DFT results

We ran the RPA on the volume (on r2SCAN's orbitals) on Laves phase CsBi2 (Fd-3m) and found that its RPA equilibrium volume is 37.26 Å³ per atom.